r2SCAN meta-GGA run on Ru (ruthenium metal) (P6_3/mmc), (10-12) coherent twin boundary (remark: rough) finished: expansion normal to the fault plane = 0.09 Å
r2SCAN meta-GGA run on GaAs (gallium(III) arsenide) (F-43m), four-layer ABAB-stacked (hexagonal) inclusion on (111), both faces together finished: expansion normal to the fault plane = 0.068 Å, −eΔφ across the fault, going toward the cation face (φ = electrostatic potential) = -0.002 eV
r2SCAN meta-GGA run on (111) planar fault of intrinsic type in a random face-centered cubic Cu0.75Ni0.25 alloy, without segregation (remark: rough) finished: fault-normal expansion = 0.01 Å
r2SCAN meta-GGA run on BAs (boron arsenide) (F-43m), (111) coherent twin boundary, a rotation twin, with 2×10²⁰ free holes per cm³ finished: expansion normal to the fault plane = 0.025 Å
r2SCAN meta-GGA run on Si (Fd-3m), twin lamella three spacings thick on (111), both faces together finished: expansion normal to the fault plane = 0.033 Å
r2SCAN meta-GGA run on InAs (indium(III) arsenide) (F-43m), intrinsic stacking fault (ISF) on (111), under 2% tensile biaxial strain in the plane finished: expansion normal to the fault plane = 0.026 Å, −eΔφ across the fault, going toward the cation face (φ = electrostatic potential) = 0.040 eV
r2SCAN meta-GGA run on Ti (titanium) (P6_3/mmc), I2 stacking fault on (0001), under 3% compressive strain along the plane's normal, counting the work against that constant stress (remark: rough) finished: expansion normal to the fault plane = 0.09 Å
r2SCAN meta-GGA run on Ge (Fd-3m), intrinsic stacking fault on (111), with 2×10²⁰ free electrons per cm³ finished: expansion normal to the fault plane = 0.026 Å
r2SCAN meta-GGA run on Ag (elemental silver) (Fm-3m), (111) coherent twin boundary, under 2% tensile biaxial strain in the plane (remark: rough) finished: expansion normal to the fault plane = 0.01 Å
r2SCAN meta-GGA run on GaP (gallium(III) phosphide) (P6_3mc), T2 (I3) stacking fault on (0001) finished: expansion normal to the fault plane = -0.035 Å, −eΔφ across the fault, going toward the cation face (φ = electrostatic potential) = 0.006 eV
r2SCAN meta-GGA run on BeO (beryllia) (P6_3mc), (10-10) IDB*, under 2% compressive biaxial strain in the plane finished: expansion normal to the fault plane = 0.028 Å
r2SCAN meta-GGA run on W (Im-3m), coherent twin boundary on (112), under 3% tensile strain along the plane's normal, counting the work against that constant stress (remark: rough) finished: expansion normal to the fault plane = 0.11 Å
r2SCAN meta-GGA run on AlN (aluminum nitride) (P6_3mc), I2 stacking fault on (0001), with 2×10²⁰ free electrons per cm³ finished: expansion normal to the fault plane = 0.046 Å
r2SCAN meta-GGA run on Cu (copper) (Fm-3m), three-layer twin on (111), both faces together (remark: rough) finished: expansion normal to the fault plane = 0.01 Å
r2SCAN meta-GGA run on CoAl (Pm-3m), antiphase boundary on (112), with a shift of 1/2[11-1], after sliding sideways from the ideal structure (remark: rough) finished: expansion normal to the fault plane = 0.25 Å
r2SCAN meta-GGA run on CdS (F-43m), intrinsic stacking fault on (111) finished: expansion normal to the fault plane = -0.008 Å, −eΔφ across the fault, going toward the cation face (φ = electrostatic potential) = 0.076 eV